DFT results

1. Se3TlY (space group #160): MACE-MPA-0+D3(BJ) (machine-learned potential) compression modulus 37 GPa